Formula & Case & Functional & Remark & Result \\
\hline
otherwise clean Si(001)-(2×1) surface & reaction H* + H* → H2(g) (recombinative desorption) at facing atoms of two dimer rows (Ge-H and Ge-H), periodic surface cell, 2.36 nm² & RPBE//r²SCAN+rVV10 & not checked against measurements; a bare dimer is flat rather than buckled in some state; a state with two lone dangling bonds may have a lower, spin-polarized form; includes a rearrangement after desorption & energy required to desorb the gaseous product -0.90 eV \\
monoclinic gallium oxide & native O interstitial, charge -1, spin 1/2, about Ci symmetry, nucleus: Ga with 6 O at 1.87 to 2.11 Å, 3.43 Å from the atom with the most spin, mean of 2 alike & DFT-HSE06 & this charge is never the stable one; the isotropic part lacks core polarization & ⁶⁹Ga A-tensor eigenvalue of least magnitude -16.5 MHz; gallium-69 hyperfine parameter along the principal axis of second-strongest coupling -18.9 MHz; gallium-69 hyperfine parameter along the principal axis of strongest coupling -19.3 MHz \\